{"formula": "Mg2Sc2Co", "sg": "#139", "xc": "DFT (LDA)", "magnetic moment [μB per atom]": 0.13}